First-principles data

## ZnLa2As4 in I-4m2, #119
r2SCAN results
resistivity–mean free path product along the worst axis: 669 ×10⁻¹⁶ Ω m²